WC run on InAlPAs in Pmm2, on the lattice of InAlPSb (remark: doubtful: the gap is so narrow that the bands may be crossed or inverted) finished: calculated band gap = 0.09 eV
Tersoff (force field) run on ordered Ge0.2Si0.8 in R-3m, +1.5% [1-100] uniaxial strain finished: volume = 20.7 Å³ per atom